Relaxed structures from a DFT study of these cases:
- a 2-atom Pd cluster on α-cristobalite SiO2(101) with 4.9 F per nm²
- a single Pd adatom on α-cristobalite SiO2(101) with 4.9 F per nm²
- a 3-atom Pd cluster on α-cristobalite SiO2(101) with 4.9 F per nm²
- a 4-atom Pd cluster on α-cristobalite SiO2(101) with 4.9 F per nm²
- a 5-atom Pd cluster on α-cristobalite SiO2(101) with 4.9 F per nm²
- a 6-atom Pd cluster on α-cristobalite SiO2(101) with 4.9 F per nm²

They can include metastable forms and reference structures, such as a clean host or a free molecule. Learned potentials proposed many of the starting structures, and made any amorphous part.

A slab (F8H8O56Pd3Si32), relaxed in PBEsol with the first 40 atoms held:
107
Lattice="12.8567 0 0 -2.0524 12.6918 0 0 0 26.7" pbc="T T F"
H 7.08 2.814 2
H 3.353 5.987 2
H -0.375 9.16 2
H 8.755 12.333 2
H 1.73 0.184 2.474
H 10.859 3.357 2.474
H 7.132 6.53 2.474
H 3.405 9.703 2.474
O 5.86 1.102 3.332
O 2.133 4.275 3.332
O 11.262 7.448 3.332
O 7.535 10.621 3.332
Si 6.589 2.542 3.355
Si 2.862 5.715 3.355
Si -0.866 8.888 3.355
Si 8.264 12.061 3.355
Si 2.254 0.294 3.843
O 9.267 0.518 3.774
Si 11.383 3.467 3.843
O 5.539 3.691 3.774
Si 7.656 6.64 3.843
O 1.812 6.864 3.774
Si 3.929 9.813 3.843
O 10.941 10.037 3.774
O 0 2.816 3.898
O 9.129 5.989 3.898
O 5.402 9.162 3.898
O 1.675 12.335 3.898
Si 5.232 0.017 4.345
O 2.383 1.84 4.29
Si 1.505 3.19 4.345
O 11.512 5.013 4.29
Si 10.634 6.363 4.345
O 7.785 8.186 4.29
Si 6.907 9.536 4.345
O 4.058 11.359 4.29
O 7.806 2.578 4.414
O 4.078 5.75 4.414
O 0.351 8.923 4.414
O 9.48 12.096 4.414
Si 9.105 1.717 4.862
O 10.413 2.674 4.883
Si 5.378 4.891 4.858
O 6.686 5.849 4.882
Si 1.652 8.063 4.858
O 2.959 9.022 4.882
Si 10.781 11.237 4.858
O -0.766 12.19 4.882
O 5.251 0.643 5.842
O 1.554 3.845 5.831
O 10.673 6.979 5.846
O 6.944 10.159 5.846
O 8.892 1.143 6.368
O 5.176 4.304 6.355
O 1.444 7.479 6.355
O 10.582 10.651 6.36
O 0.269 2.109 7.28
Si 0.993 3.554 7.324
Si 6.391 9.892 7.344
Si 4.726 0.395 7.352
O 9.335 5.338 7.399
Si 10.127 6.752 7.353
O 5.623 8.468 7.355
O 1.948 11.639 7.411
O -0.067 4.708 7.741
O 9.129 7.971 7.723
O 5.352 11.074 7.739
O 11.028 0.656 7.848
Si 9.555 1.315 7.846
O 3.675 1.551 7.765
Si -1.641 10.843 7.843
O 7.254 3.786 7.931
Si 5.786 4.467 7.853
O 3.531 6.946 7.914
Si 2.061 7.622 7.852
O -0.186 10.141 7.932
O -1.461 12.397 8.245
Si 12.526 1.035 8.342
O 9.673 2.868 8.28
O 5.954 6.023 8.274
O 2.221 9.175 8.288
O 5.978 0.484 8.38
O 2.2 3.613 8.405
Si 8.752 4.193 8.379
O 11.343 6.78 8.42
Si 5.032 7.345 8.357
O 7.591 9.938 8.427
Si 1.324 10.512 8.386
Si 3.499 2.757 8.836
Si -0.219 5.9 8.829
Si 5.183 12.265 8.816
O 8.576 0.509 8.892
O 4.803 3.709 8.886
O 1.088 6.847 8.881
Si 8.907 9.111 8.858
O 10.221 10.089 8.906
F -0.229 1.715 9.759
F 5.055 7.903 9.833
F 8.771 4.718 9.867
F 1.34 11.042 9.872
F 8.73 8.391 10.247
F 3.287 2.169 10.28
F -0.436 5.307 10.269
F 4.911 11.691 10.255
Pd 9.791 0.18 10.809
Pd 9.696 11.31 10.782
Pd 9.069 12.516 12.786

A slab (F8H8O56Pd3Si32), relaxed in rev-vdW-DF2 with the first 40 atoms held:
107
Lattice="12.8567 0 0 -2.0524 12.6918 0 0 0 26.7" pbc="T T F"
H 7.08 2.814 2
H 3.353 5.987 2
H -0.375 9.16 2
H 8.755 12.333 2
H 1.73 0.184 2.474
H 10.859 3.357 2.474
H 7.132 6.53 2.474
H 3.405 9.703 2.474
O 5.86 1.102 3.332
O 2.133 4.275 3.332
O 11.262 7.448 3.332
O 7.535 10.621 3.332
Si 6.589 2.542 3.355
Si 2.862 5.715 3.355
Si -0.866 8.888 3.355
Si 8.264 12.061 3.355
Si 2.254 0.294 3.843
O 9.267 0.518 3.774
Si 11.383 3.467 3.843
O 5.539 3.691 3.774
Si 7.656 6.64 3.843
O 1.812 6.864 3.774
Si 3.929 9.813 3.843
O 10.941 10.037 3.774
O 0 2.816 3.898
O 9.129 5.989 3.898
O 5.402 9.162 3.898
O 1.675 12.335 3.898
Si 5.232 0.017 4.345
O 2.383 1.84 4.29
Si 1.505 3.19 4.345
O 11.512 5.013 4.29
Si 10.634 6.363 4.345
O 7.785 8.186 4.29
Si 6.907 9.536 4.345
O 4.058 11.359 4.29
O 7.806 2.578 4.414
O 4.078 5.75 4.414
O 0.351 8.923 4.414
O 9.48 12.096 4.414
Si 9.103 1.714 4.869
O 10.414 2.673 4.892
Si 5.377 4.888 4.865
O 6.688 5.848 4.892
Si 1.65 8.06 4.865
O 2.961 9.021 4.892
Si 10.779 11.233 4.865
O -0.765 12.189 4.892
O 5.254 0.655 5.842
O 1.553 3.86 5.828
O 10.677 6.992 5.845
O 6.942 10.174 5.843
O 8.885 1.12 6.368
O 5.165 4.287 6.358
O 1.433 7.463 6.359
O 10.566 10.632 6.363
O 0.252 2.104 7.24
Si 4.702 0.392 7.344
Si 0.971 3.558 7.314
Si 10.106 6.743 7.343
O 5.623 8.453 7.331
Si 6.371 9.894 7.335
O 9.33 5.313 7.361
O 1.925 11.628 7.372
O -0.102 4.706 7.73
O 9.085 7.95 7.712
O 5.315 11.065 7.731
O 3.638 1.544 7.753
O 11.019 0.622 7.87
Si 9.542 1.285 7.853
O 7.249 3.757 7.933
Si 5.779 4.444 7.859
O 3.527 6.926 7.918
Si 2.054 7.606 7.858
O -0.199 10.111 7.936
Si -1.656 10.819 7.851
O -1.464 12.381 8.239
Si 12.529 1.027 8.316
O 9.676 2.845 8.277
O 5.957 6.006 8.272
Si 5.035 7.333 8.346
O 2.222 9.166 8.286
O 5.941 0.475 8.396
O 2.169 3.61 8.411
Si 8.755 4.174 8.361
O 11.311 6.779 8.43
O 7.57 9.95 8.428
Si 1.317 10.504 8.368
Si 3.47 2.746 8.838
Si -0.248 5.894 8.832
Si 8.879 9.097 8.846
Si 5.156 12.256 8.819
O 8.56 0.485 8.899
O 4.784 3.69 8.89
O 1.068 6.836 8.884
O 10.194 10.074 8.912
F -0.212 1.725 9.731
F 8.784 4.73 9.844
F 5.068 7.914 9.82
F 1.341 11.065 9.849
F 8.689 8.395 10.246
F 3.253 2.142 10.28
F -0.465 5.283 10.271
F 4.9 11.66 10.258
Pd 9.838 0.187 10.945
Pd 9.79 11.329 10.92
Pd 9.213 12.623 12.912

A slab (F8H8O56Pd4Si32, net moment 2 μB), relaxed in r2SCAN+rVV10 with the first 40 atoms held:
108
Lattice="12.8567 0 0 -2.0524 12.6918 0 0 0 26.7" pbc="T T F"
H 7.08 2.814 2
H 3.353 5.987 2
H -0.375 9.16 2
H 8.755 12.333 2
H 1.73 0.184 2.474
H 10.859 3.357 2.474
H 7.132 6.53 2.474
H 3.405 9.703 2.474
O 5.86 1.102 3.332
O 2.133 4.275 3.332
O 11.262 7.448 3.332
O 7.535 10.621 3.332
Si 6.589 2.542 3.355
Si 2.862 5.715 3.355
Si -0.866 8.888 3.355
Si 8.264 12.061 3.355
Si 2.254 0.294 3.843
O 9.267 0.518 3.774
Si 11.383 3.467 3.843
O 5.539 3.691 3.774
Si 7.656 6.64 3.843
O 1.812 6.864 3.774
Si 3.929 9.813 3.843
O 10.941 10.037 3.774
O 0 2.816 3.898
O 9.129 5.989 3.898
O 5.402 9.162 3.898
O 1.675 12.335 3.898
Si 5.232 0.017 4.345
O 2.383 1.84 4.29
Si 1.505 3.19 4.345
O 11.512 5.013 4.29
Si 10.634 6.363 4.345
O 7.785 8.186 4.29
Si 6.907 9.536 4.345
O 4.058 11.359 4.29
O 7.806 2.578 4.414
O 4.078 5.75 4.414
O 0.351 8.923 4.414
O 9.48 12.096 4.414
Si 9.104 1.718 4.847
Si 5.376 4.892 4.847
Si 1.649 8.065 4.848
Si 10.777 11.237 4.847
O 10.408 2.674 4.868
O 6.682 5.845 4.867
O 2.954 9.018 4.867
O -0.775 12.192 4.867
O 5.275 0.645 5.831
O 1.534 3.811 5.842
O 10.655 7.007 5.824
O 6.946 10.177 5.828
O 8.906 1.123 6.332
O 5.166 4.307 6.334
O 1.447 7.481 6.342
O 10.573 10.641 6.333
Si 4.721 0.34 7.315
O 0.292 2.076 7.348
Si 1.022 3.514 7.343
Si 10.159 6.71 7.327
O 5.732 8.381 7.266
Si 6.41 9.848 7.314
O 1.941 11.587 7.289
O 9.49 5.241 7.353
O 3.657 1.476 7.728
Si 9.526 1.242 7.821
O 7.315 3.8 7.797
Si 5.822 4.411 7.809
O -0.024 4.653 7.802
O 3.576 7.001 7.832
Si 2.094 7.626 7.818
O 9.08 7.82 7.776
Si -1.66 10.771 7.82
O 5.332 10.965 7.757
O 11.005 0.597 7.864
O -0.186 10.116 7.863
Si 12.505 0.963 8.32
O 9.668 2.786 8.278
Si 8.803 4.139 8.304
O 5.94 5.955 8.279
O 11.422 6.806 8.324
Si 5.084 7.316 8.297
O 2.204 9.166 8.28
Si 1.313 10.503 8.3
O -1.514 12.318 8.261
O 5.941 0.365 8.371
O 2.268 3.557 8.384
O 7.629 9.909 8.371
O 8.552 0.433 8.815
Si 3.56 2.676 8.814
O 4.919 3.53 8.804
Si -0.201 5.898 8.815
O 1.146 6.798 8.842
Si 8.919 9.052 8.809
O 10.231 9.981 8.836
Si 5.184 12.198 8.793
F 5.186 8.005 9.716
F 12.513 1.527 9.787
F 8.763 4.705 9.772
F 1.325 11.106 9.752
F 3.353 1.991 10.216
F 4.971 11.641 10.242
Pd 2.481 5.306 10.271
F -0.543 5.39 10.257
F 8.694 8.493 10.256
Pd 4.928 5.846 11.315
Pd 3.464 3.967 12.196
Pd 2.781 6.359 12.589

A slab (F8H8O56Pd4Si32, net moment 2 μB), relaxed in r2SCAN+rVV10 with the first 40 atoms held:
108
Lattice="12.8567 0 0 -2.0524 12.6918 0 0 0 26.7" pbc="T T F"
H 7.08 2.814 2
H 3.353 5.987 2
H -0.375 9.16 2
H 8.755 12.333 2
H 1.73 0.184 2.474
H 10.859 3.357 2.474
H 7.132 6.53 2.474
H 3.405 9.703 2.474
O 5.86 1.102 3.332
O 2.133 4.275 3.332
O 11.262 7.448 3.332
O 7.535 10.621 3.332
Si 6.589 2.542 3.355
Si 2.862 5.715 3.355
Si -0.866 8.888 3.355
Si 8.264 12.061 3.355
Si 2.254 0.294 3.843
O 9.267 0.518 3.774
Si 11.383 3.467 3.843
O 5.539 3.691 3.774
Si 7.656 6.64 3.843
O 1.812 6.864 3.774
Si 3.929 9.813 3.843
O 10.941 10.037 3.774
O 0 2.816 3.898
O 9.129 5.989 3.898
O 5.402 9.162 3.898
O 1.675 12.335 3.898
Si 5.232 0.017 4.345
O 2.383 1.84 4.29
Si 1.505 3.19 4.345
O 11.512 5.013 4.29
Si 10.634 6.363 4.345
O 7.785 8.186 4.29
Si 6.907 9.536 4.345
O 4.058 11.359 4.29
O 7.806 2.578 4.414
O 4.078 5.75 4.414
O 0.351 8.923 4.414
O 9.48 12.096 4.414
Si 9.103 1.718 4.85
Si 5.375 4.891 4.847
Si 1.649 8.064 4.846
Si 10.778 11.24 4.845
O 10.408 2.672 4.867
O 6.679 5.847 4.867
O 2.953 9.02 4.867
O -0.771 12.189 4.867
O 5.258 0.649 5.831
O 1.549 3.833 5.827
O 10.67 6.994 5.832
O 6.939 10.165 5.834
O 8.9 1.134 6.344
O 5.173 4.293 6.331
O 1.445 7.467 6.329
O 10.569 10.666 6.34
O 0.352 2.005 7.234
Si 4.754 0.349 7.332
Si 1.012 3.48 7.307
O 9.395 5.239 7.286
Si 10.13 6.679 7.321
O 5.69 8.423 7.329
Si 6.428 9.859 7.333
O 2.031 11.572 7.35
O 11.033 0.651 7.825
Si 9.554 1.28 7.819
O 3.68 1.462 7.781
Si 5.797 4.425 7.819
O -0.077 4.583 7.76
O 3.554 6.939 7.847
Si 2.07 7.572 7.817
O 9.076 7.813 7.763
O -0.147 10.152 7.81
Si -1.634 10.768 7.812
O 5.377 11.003 7.776
O 7.27 3.768 7.865
O 6.004 0.433 8.35
Si 12.533 0.988 8.3
O 9.664 2.82 8.274
Si 8.77 4.155 8.3
O 5.942 5.973 8.255
Si 5.053 7.311 8.304
O 2.198 9.114 8.285
Si 1.348 10.476 8.312
O -1.533 12.302 8.328
O 2.227 3.547 8.368
O 11.359 6.692 8.366
O 7.667 9.903 8.362
O 8.598 0.462 8.845
Si 3.52 2.698 8.811
O 4.829 3.632 8.831
Si -0.21 5.822 8.791
O 1.11 6.742 8.806
Si 8.938 9.03 8.822
O 10.311 9.888 8.816
Si 5.214 12.237 8.795
F -0.241 1.748 9.675
F 8.786 4.76 9.75
F 5.054 7.881 9.769
F 1.322 11.045 9.776
F -0.424 5.273 10.242
F 8.714 8.43 10.249
F 3.302 2.145 10.26
F 4.962 11.703 10.251
Pd 10.187 11.477 10.758
Pd 7.634 12.202 10.838
Pd 11.555 0.658 12.342
Pd 8.709 10.999 12.761

A slab (F8H8O56Pd4Si32, net moment 2 μB), relaxed in r2SCAN+rVV10 with the first 40 atoms held:
108
Lattice="12.8567 0 0 -2.0524 12.6918 0 0 0 26.7" pbc="T T F"
H 7.08 2.814 2
H 3.353 5.987 2
H -0.375 9.16 2
H 8.755 12.333 2
H 1.73 0.184 2.474
H 10.859 3.357 2.474
H 7.132 6.53 2.474
H 3.405 9.703 2.474
O 5.86 1.102 3.332
O 2.133 4.275 3.332
O 11.262 7.448 3.332
O 7.535 10.621 3.332
Si 6.589 2.542 3.355
Si 2.862 5.715 3.355
Si -0.866 8.888 3.355
Si 8.264 12.061 3.355
Si 2.254 0.294 3.843
O 9.267 0.518 3.774
Si 11.383 3.467 3.843
O 5.539 3.691 3.774
Si 7.656 6.64 3.843
O 1.812 6.864 3.774
Si 3.929 9.813 3.843
O 10.941 10.037 3.774
O 0 2.816 3.898
O 9.129 5.989 3.898
O 5.402 9.162 3.898
O 1.675 12.335 3.898
Si 5.232 0.017 4.345
O 2.383 1.84 4.29
Si 1.505 3.19 4.345
O 11.512 5.013 4.29
Si 10.634 6.363 4.345
O 7.785 8.186 4.29
Si 6.907 9.536 4.345
O 4.058 11.359 4.29
O 7.806 2.578 4.414
O 4.078 5.75 4.414
O 0.351 8.923 4.414
O 9.48 12.096 4.414
Si 9.103 1.719 4.846
Si 5.376 4.891 4.845
Si 1.649 8.065 4.848
O 10.408 2.673 4.867
O 6.68 5.847 4.867
O 2.955 9.017 4.867
Si 10.779 11.238 4.851
O -0.774 12.192 4.866
O 5.278 0.679 5.818
O 1.544 3.811 5.834
O 10.658 6.991 5.835
O 6.927 10.169 5.831
O 8.895 1.123 6.33
O 5.165 4.297 6.329
O 1.446 7.487 6.343
O 10.586 10.656 6.348
O 1.931 11.601 7.194
Si 4.695 0.361 7.287
O 0.189 2.131 7.313
Si 0.965 3.55 7.316
O 9.332 5.287 7.31
Si 10.098 6.709 7.321
O 5.663 8.445 7.336
Si 6.376 9.895 7.321
O 3.63 1.496 7.713
O -0.055 4.739 7.689
O 9.063 7.881 7.729
O 5.323 11.042 7.735
Si 9.488 1.281 7.826
Si 5.764 4.434 7.824
Si 2.062 7.64 7.832
Si -1.661 10.83 7.84
O 10.955 0.616 7.912
O 7.236 3.776 7.894
O 3.531 6.983 7.9
O -0.184 10.196 7.913
O 9.641 2.837 8.234
Si 12.458 1.019 8.321
Si 8.741 4.167 8.308
O 5.911 5.985 8.252
Si 5.043 7.335 8.326
O 2.199 9.194 8.253
Si 1.34 10.55 8.271
O -1.547 12.382 8.256
O 5.886 0.39 8.376
O 2.169 3.555 8.39
O 11.305 6.731 8.388
O 7.604 9.959 8.366
O 8.49 0.515 8.83
Si 3.475 2.699 8.784
O 4.776 3.645 8.819
Si -0.242 5.899 8.804
O 1.092 6.823 8.84
Si 8.889 9.088 8.781
O 10.201 10.032 8.842
Si 5.146 12.25 8.794
F 1.528 11.312 9.65
F 12.498 1.601 9.779
F 8.78 4.739 9.77
F 5.09 7.9 9.791
F 3.279 2.098 10.217
F -0.414 5.18 10.19
F 8.653 8.519 10.227
F 4.94 11.662 10.231
Pd 0.493 7.717 11.031
Pd 11.198 9.3 10.987
Pd 0.66 10.241 11.66
Pd -0.54 8.616 13.139

A slab (F8H8O56Pd4Si32, net moment 2 μB), relaxed in r2SCAN+rVV10 with the first 40 atoms held:
108
Lattice="12.8567 0 0 -2.0524 12.6918 0 0 0 26.7" pbc="T T F"
H 7.08 2.814 2
H 3.353 5.987 2
H -0.375 9.16 2
H 8.755 12.333 2
H 1.73 0.184 2.474
H 10.859 3.357 2.474
H 7.132 6.53 2.474
H 3.405 9.703 2.474
O 5.86 1.102 3.332
O 2.133 4.275 3.332
O 11.262 7.448 3.332
O 7.535 10.621 3.332
Si 6.589 2.542 3.355
Si 2.862 5.715 3.355
Si -0.866 8.888 3.355
Si 8.264 12.061 3.355
Si 2.254 0.294 3.843
O 9.267 0.518 3.774
Si 11.383 3.467 3.843
O 5.539 3.691 3.774
Si 7.656 6.64 3.843
O 1.812 6.864 3.774
Si 3.929 9.813 3.843
O 10.941 10.037 3.774
O 0 2.816 3.898
O 9.129 5.989 3.898
O 5.402 9.162 3.898
O 1.675 12.335 3.898
Si 5.232 0.017 4.345
O 2.383 1.84 4.29
Si 1.505 3.19 4.345
O 11.512 5.013 4.29
Si 10.634 6.363 4.345
O 7.785 8.186 4.29
Si 6.907 9.536 4.345
O 4.058 11.359 4.29
O 7.806 2.578 4.414
O 4.078 5.75 4.414
O 0.351 8.923 4.414
O 9.48 12.096 4.414
Si 9.102 1.719 4.847
Si 5.376 4.892 4.846
Si 1.649 8.064 4.846
Si 10.778 11.238 4.845
O 10.407 2.672 4.866
O 6.68 5.847 4.865
O 2.953 9.021 4.866
O -0.772 12.189 4.866
O 5.256 0.649 5.83
O 1.547 3.839 5.824
O 10.677 6.988 5.832
O 6.941 10.165 5.834
O 8.889 1.136 6.338
O 5.177 4.298 6.332
O 1.449 7.473 6.332
O 10.573 10.65 6.336
Si 4.723 0.386 7.328
O 0.28 2.086 7.258
Si 0.988 3.536 7.307
O 9.347 5.313 7.331
Si 10.12 6.733 7.323
O 5.637 8.474 7.333
Si 6.399 9.898 7.328
O 1.954 11.63 7.358
O 3.674 1.535 7.743
O -0.072 4.678 7.729
O 9.104 7.923 7.705
O 5.369 11.072 7.735
O 11.012 0.658 7.818
Si 9.539 1.305 7.811
Si 5.785 4.458 7.822
Si 2.059 7.614 7.823
Si -1.649 10.811 7.813
O 7.254 3.794 7.896
O 3.534 6.964 7.888
O -0.181 10.15 7.868
O 9.663 2.857 8.23
O 5.938 6.014 8.228
O -1.508 12.361 8.24
Si 12.51 1.013 8.296
Si 8.758 4.184 8.315
Si 5.039 7.344 8.312
O 2.201 9.166 8.251
Si 1.322 10.508 8.323
O 5.961 0.455 8.361
O 2.197 3.588 8.376
O 11.333 6.748 8.385
O 7.613 9.929 8.387
O 8.55 0.529 8.844
Si 3.5 2.745 8.8
O 4.798 3.694 8.837
Si -0.225 5.885 8.793
O 1.08 6.826 8.827
Si 8.912 9.085 8.814
Si 5.184 12.269 8.797
O 10.242 10.016 8.85
F -0.255 1.695 9.708
F 8.794 4.735 9.786
F 5.074 7.898 9.783
F 1.327 11.055 9.796
F 3.292 2.161 10.238
F -0.433 5.301 10.23
F 8.708 8.385 10.201
F 4.922 11.687 10.225
Pd 9.848 0.35 10.83
Pd 9.891 11.4 10.781
Pd 7.743 10.739 12.102
Pd 9.208 12.637 12.858

A slab (F8H8O56Pd4Si32, net moment 2 μB), relaxed in PBEsol with the first 40 atoms held:
108
Lattice="12.8567 0 0 -2.0524 12.6918 0 0 0 26.7" pbc="T T F"
H 7.08 2.814 2
H 3.353 5.987 2
H -0.375 9.16 2
H 8.755 12.333 2
H 1.73 0.184 2.474
H 10.859 3.357 2.474
H 7.132 6.53 2.474
H 3.405 9.703 2.474
O 5.86 1.102 3.332
O 2.133 4.275 3.332
O 11.262 7.448 3.332
O 7.535 10.621 3.332
Si 6.589 2.542 3.355
Si 2.862 5.715 3.355
Si -0.866 8.888 3.355
Si 8.264 12.061 3.355
Si 2.254 0.294 3.843
O 9.267 0.518 3.774
Si 11.383 3.467 3.843
O 5.539 3.691 3.774
Si 7.656 6.64 3.843
O 1.812 6.864 3.774
Si 3.929 9.813 3.843
O 10.941 10.037 3.774
O 0 2.816 3.898
O 9.129 5.989 3.898
O 5.402 9.162 3.898
O 1.675 12.335 3.898
Si 5.232 0.017 4.345
O 2.383 1.84 4.29
Si 1.505 3.19 4.345
O 11.512 5.013 4.29
Si 10.634 6.363 4.345
O 7.785 8.186 4.29
Si 6.907 9.536 4.345
O 4.058 11.359 4.29
O 7.806 2.578 4.414
O 4.078 5.75 4.414
O 0.351 8.923 4.414
O 9.48 12.096 4.414
Si 9.106 1.718 4.858
O 10.414 2.675 4.882
Si 5.379 4.891 4.857
O 6.685 5.85 4.882
Si 1.651 8.063 4.859
O 2.961 9.019 4.883
Si 10.781 11.237 4.862
O -0.767 12.192 4.883
O 5.274 0.662 5.835
O 1.537 3.809 5.843
O 10.666 6.979 5.849
O 6.931 10.175 5.838
O 8.899 1.127 6.352
O 5.171 4.302 6.352
O 1.445 7.487 6.362
O 10.587 10.66 6.371
Si 4.711 0.361 7.324
Si 0.959 3.59 7.344
Si 6.405 9.905 7.343
O 1.954 11.591 7.276
O 0.182 2.161 7.372
O 9.324 5.292 7.355
Si 10.12 6.704 7.35
O 5.717 8.441 7.381
O 3.637 1.498 7.744
O -0.044 4.796 7.709
O 9.086 7.898 7.743
Si 2.093 7.618 7.844
O 5.334 11.042 7.768
O 10.97 0.603 7.937
Si 9.504 1.286 7.853
O 7.245 3.748 7.923
Si 5.779 4.431 7.853
O 3.575 6.975 7.874
O -0.172 10.186 7.941
Si -1.645 10.845 7.863
O 9.669 2.841 8.278
O 5.954 5.98 8.302
O 2.219 9.169 8.304
Si 1.351 10.525 8.338
O -1.517 12.398 8.287
O 5.912 0.414 8.41
Si 12.467 1.031 8.371
O 2.184 3.585 8.409
Si 8.746 4.163 8.358
O 11.311 6.736 8.439
Si 5.073 7.33 8.362
O 7.647 10.002 8.381
Si 3.478 2.71 8.815
Si 8.912 9.098 8.805
Si 5.166 12.255 8.832
O 8.516 0.519 8.877
O 4.79 3.651 8.864
Si -0.239 5.901 8.919
O 1.177 6.755 8.875
O 10.233 10.046 8.901
F 8.767 4.721 9.835
F 5.073 7.883 9.84
F 1.518 11.248 9.754
F 12.492 1.568 9.855
F -0.442 4.963 10.194
F 3.27 2.117 10.259
F 8.644 8.53 10.258
F 4.953 11.672 10.28
Pd 0.394 7.496 10.861
Pd 11.191 9.161 10.927
Pd 0.646 10 11.635
Pd -0.577 8.312 13.018

A slab (F8H8O56Pd4Si32, net moment 2 μB), relaxed in rev-vdW-DF2 with the first 40 atoms held:
108
Lattice="12.8567 0 0 -2.0524 12.6918 0 0 0 26.7" pbc="T T F"
H 7.08 2.814 2
H 3.353 5.987 2
H -0.375 9.16 2
H 8.755 12.333 2
H 1.73 0.184 2.474
H 10.859 3.357 2.474
H 7.132 6.53 2.474
H 3.405 9.703 2.474
O 5.86 1.102 3.332
O 2.133 4.275 3.332
O 11.262 7.448 3.332
O 7.535 10.621 3.332
Si 6.589 2.542 3.355
Si 2.862 5.715 3.355
Si -0.866 8.888 3.355
Si 8.264 12.061 3.355
Si 2.254 0.294 3.843
O 9.267 0.518 3.774
Si 11.383 3.467 3.843
O 5.539 3.691 3.774
Si 7.656 6.64 3.843
O 1.812 6.864 3.774
Si 3.929 9.813 3.843
O 10.941 10.037 3.774
O 0 2.816 3.898
O 9.129 5.989 3.898
O 5.402 9.162 3.898
O 1.675 12.335 3.898
Si 5.232 0.017 4.345
O 2.383 1.84 4.29
Si 1.505 3.19 4.345
O 11.512 5.013 4.29
Si 10.634 6.363 4.345
O 7.785 8.186 4.29
Si 6.907 9.536 4.345
O 4.058 11.359 4.29
O 7.806 2.578 4.414
O 4.078 5.75 4.414
O 0.351 8.923 4.414
O 9.48 12.096 4.414
Si 9.104 1.715 4.864
O 10.415 2.675 4.892
Si 5.377 4.888 4.864
O 6.688 5.848 4.892
Si 1.65 8.06 4.867
O 2.962 9.017 4.892
Si 10.779 11.233 4.87
O -0.767 12.193 4.892
O 5.278 0.683 5.83
O 1.544 3.817 5.845
O 10.664 6.995 5.847
O 6.927 10.178 5.84
O 8.887 1.112 6.355
O 5.158 4.287 6.355
O 1.435 7.473 6.369
O 10.573 10.645 6.374
O 1.921 11.593 7.212
Si 4.684 0.366 7.306
O 0.182 2.123 7.334
Si 0.952 3.558 7.334
O 9.329 5.278 7.326
Si 10.088 6.715 7.338
O 5.655 8.438 7.348
Si 6.364 9.9 7.335
O 3.603 1.504 7.726
O -0.082 4.752 7.692
O 9.034 7.89 7.732
O 5.292 11.045 7.746
O 10.959 0.578 7.944
Si 9.491 1.266 7.861
O 7.24 3.74 7.928
Si 5.768 4.422 7.86
O 3.533 6.944 7.928
Si 2.062 7.622 7.866
O -0.183 10.151 7.943
Si -1.662 10.811 7.874
O 9.668 2.828 8.276
Si 8.749 4.157 8.346
O 5.94 5.98 8.293
O 2.224 9.183 8.29
Si 1.343 10.538 8.306
O -1.52 12.37 8.295
O 5.87 0.41 8.414
Si 12.465 1.007 8.361
O 2.154 3.579 8.428
O 11.286 6.755 8.432
Si 5.047 7.327 8.361
O 7.591 9.983 8.398
Si 3.457 2.7 8.822
Si -0.264 5.894 8.846
Si 8.868 9.084 8.815
Si 5.128 12.246 8.833
O 8.486 0.507 8.88
O 4.773 3.643 8.87
O 1.088 6.814 8.896
O 10.199 10.02 8.902
F 1.512 11.297 9.704
F 12.502 1.593 9.831
F 8.784 4.74 9.819
F 5.085 7.907 9.834
F -0.461 5.122 10.217
F 3.252 2.083 10.262
F 8.609 8.488 10.26
F 4.914 11.642 10.276
Pd 0.491 7.67 11.111
Pd 11.207 9.308 11.103
Pd 0.697 10.208 11.809
Pd -0.535 8.549 13.257
